PET-MAD-S 1.6+D3(BJ) (machine-learned potential) gives ordered GaTe₀.₂₅Se₀.₂₅S₀.₅ [R3m] a lowest optical phonon frequency at Γ (imaginary shown as negative) of 20.92 1/cm.

SevenNet-l3i5 (machine-learned potential) gives Ni2AgCuIn2 [P3m1] (-3% biaxial strain in the (11-20) plane, other dimensions held) a lowest optical phonon frequency at Γ (imaginary shown as negative) of 79.20 1/cm.